Calculated properties

rVV10 predicts that a neutral Ba vacancy in BaScAsO5 [C2/c] (32-atom cell) has a net spin moment of the cell of 2 μB and a largest spin moment on one atom of 0.572 μB.
LDA gives a substitutional rhenium impurity at the magnesium site (Re(Mg)) in wolframite-type WMgO4 [P2/c] (1/4 substitution) a net spin moment of the cell of 0.990 μB and a largest spin moment on one atom of 0.775 μB.
r2SCAN+D4 predicts that a neutral vacancy on the aluminum sublattice (V(Al)) (site 2 of 4) in ordered Ga0.125Al0.875N [Fmm2] (48 atoms/cell) (remark: doubtful: the moment doesn't fit the electron count, so bands are partly filled on this k-mesh) has a net spin moment of the cell of 2.778 μB and a largest spin moment on one atom of 0.417 μB.
PBEsol predicts that a substitutional phosphorus impurity at the tellurium site (P(Te)) (site 2 of 2) in Mo2WSe2Te4 [P-6m2] (1/16 substitution) (remark: doubtful) has a net spin moment of the cell of 0.000 μB and a largest spin moment on one atom of 0.000 μB.
r2SCAN predicts that Zn substituting for Fe in Fe2AlGe [P4/mmm] (1 in 16) (remark: doubtful: two programs disagree under PBEsol) has a net spin moment of the cell of 1.254 μB.
r2SCAN gives neutral interstitial phosphorus (P(i)) in B4PAs2Sb [Pmm2] (64 atoms/cell) a net spin moment of the cell of 0.926 μB and a largest spin moment on one atom of 0.088 μB.
r2SCAN+D3(BJ) predicts that a neutral Ga vacancy (site 1 of 3) in In5Ga3Se8 [Pm] (32-atom cell) (remark: doubtful) has a net spin moment of the cell of 1 μB.
DD-PBE0 gives a substitutional arsenic impurity at the selenium site (As(Se)) (site 3 of 7) in Ga6In2Se7S [P3m1] (1/21 substitution) (remark: doubtful) a net spin moment of the cell of 1 μB.
r2SCAN predicts that a neutral vacancy on the arsenic sublattice (V(As)) (site 5 of 6) in ordered In0.125Al0.875As [Pmm2] (32 atoms/cell) (remark: doubtful) has a net spin moment of the cell of 1 μB.
r2SCAN+rVV10 gives a substitutional gold impurity at the mercury site (Au(Hg)) in HgCdMg2Se4 [I-42m] (1/4 substitution) (remark: doubtful) a net spin moment of the cell of 0.333 μB and a largest spin moment on one atom of 0.087 μB.
AM05 gives a substitutional strontium impurity at the barium site (Sr(Ba)) in Cr2Ba3S6 [R-3c] (1/12 substitution) (remark: not the ground state) a net spin moment of the cell of 24 μB and a largest spin moment on one atom of 2.993 μB.
PBEsol gives a neutral vacancy on the yttrium sublattice (V(Y)) in AgYSrSTe2 [Cmcm] (36 atoms/cell) (remark: doubtful: the cell, or its vacuum, may be too small for this result) a net spin moment of the cell of 0.438 μB and a largest spin moment on one atom of 0.032 μB.